Computed values

crystal; system; functional; remark; mean internuclear distance r of the bonds taking part in the stretch [Å]
β-Si3N4(0001) with 6.0 NH2/nm² and 6.0 NH/nm²; band of the less bonded N-H stretch of hydrogen-bonded NH2 bonded to Hf and Si (one mode per cell) at the reacting site after the step N-H* + HfCl4 → N-HfCl3* + HCl, computational cell 1.5 nm² in area; rev-vdW-DF2; the product may have lower forms; 1.027